Simulation summary

crystal  space group  theory  degree of cancellation of the positive thermal expansivity contribution by negative-γ phonon modes at T = 300 K (r2SCAN meta-GGA) [%]  fully quasi-harmonic mean linear thermal expansivity at T = 300 K computed with r2SCAN [ppm/°C]  Young's modulus × (r2SCAN average linear CTE at 300 K)² [J/(m³ K²)]
Fe₆Ga  #166  DFT (r2SCAN)  0.00  13.1  28.3